Calculated properties

compound; case; theory; shortest N-Ir distance (adsorbate N, surface Ir) [Å]; N–H bond length in the adsorbate [Å]
NH(ad) on Ir(111) precovered with the same species at an areal density of 7.8 nm⁻²; 1.03 nm² cell; rev-vdW-DF2; 2.00; 1.03